Simulation summary

formula & symmetry & case & functional & remark & result \\
\hline
MnSe (manganese monoselenide) & P6$_{3}$mc & (10$\bar{1}$0) surface plane, 3.6 Å slab & SCAN+rVV10 & not the ground state; doubtful: it includes the strain energy of another functional's geometry & surface energy per unit area 0.45 J m-2 \\
Mo$_{2}$SSe$_{2}$Te & P$\bar{6}$m2 & neutral vacant S site, 36-site supercell, all Δμ = 0 relative to the elemental phases & MACE-MPA-0 (machine-learned potential) & doubtful: it includes the strain energy of another functional's geometry & formation energy 2.65 eV \\
WV$_{3}$Se$_{8}$ (tungsten vanadium selenide) & - & 2D sheet & v2-sregTM & doubtful & work function 5.58 eV \\
Mg2GaSbN4 & Pmn21 & Co substituting for Ga, 1 in 4 & HSE06 hybrid DFT & - & calculated largest E$_{g}$ near the Fermi energy 2.572 eV; calculated E$_{gap}$ (HOMO-LUMO) 2.572 eV; total magnetic moment per cell 4 Bohr magnetons; highest spin magnetic moment among all atomic sites 2.927 Bohr magnetons \\
Y$_{2}$CuAl$_{3}$ intermetallic & P3m1 & Zn atom occupying a Cu lattice site, site fraction 1/4 & DFT (PBEsol) & - & DOS within ~0.4 eV of E$_{F}$ 0.462 states/eV per atom \\
SmAgPb intermetallic & P6$_{3}$mc & (10$\bar{1}$0) surface plane, 4.2 Å slab & DFT (PBEsol) & - & surface energy per unit area 0.97 J m-2 \\
Y$_{2}$Sc$_{4}$Sn$_{3}$O$_{2}$ (yttrium scandium tin oxide) & I4/mmm & (101) surface plane, 4.3 Å slab & r2SCAN+D3(BJ) & - & DOS within ~0.2 eV of E$_{F}$ 0.920 states/eV per atom \\
H2InAsO5 & P-1 & Zn substituting for In, 1 in 4 & DFT (PBEsol) & - & energy of substitution 2.65 eV \\
Zn$_{2}$SSe & P1 & Al atom occupying a Zn lattice site (site 3 of 8), site fraction 1/16 & OFR2 & - & calculated largest E$_{g}$ near the Fermi energy 1.729 eV; calculated E$_{gap}$ (HOMO-LUMO) 0.000 eV \\
Rb$_{2}$AgCl$_{7}$ (rubidium silver chloride) & C2/m & (010) surface plane, 6.9 Å slab & HSE06 hybrid DFT & - & calculated band gap E$_{g}$ 1.96 eV \\
Ag2Al & C2/c & (001) surface, 9.2 Å film & PET-OMAD-S (machine-learned potential) & - & surface energy per unit area 0.93 J m-2 \\
TaMoNiAl & F-43m & (110) surface, 10.8 Å film & HISS & - & calculated band gap E$_{g}$ 0.00 eV \\